Computed values

Within r2SCAN, O_As in zinc blende AlAs (remark: this charge state isn't settled) is found to have a shortest O–Al separation, defect charge +1 of 1.95 Å, a distance of the O atom from the lattice site, charge +1 of 0.57 Å, a shortest O–Al separation, defect charge 0 of 1.93 Å, a distance of the O atom from the lattice site, charge 0 of 0.64 Å, a shortest O–Al separation, defect charge -1 of 1.86 Å and a distance of the O atom from the lattice site, charge -1 of 0.83 Å.